Computed values

- Er2Rh9B6 (P6/mmm): DFT (r2SCAN) shear modulus of elasticity 110 GPa, Young's modulus 283 GPa
- IrPd2Sb2Te (Pnma): DFT (r2SCAN) theoretical density 10.37 g/cm³, cohesion energy 4.11 eV/atom, density of states at the Fermi level 0.328 per eV per atom
- Zr2Cu2As3 (R-3m), (0001) facet: DFT (r2SCAN) electron work function 4.90 eV
- ZnIn2GeN4 (Pmn2_1): DFT (r2SCAN) calculated E_gap 0.92 eV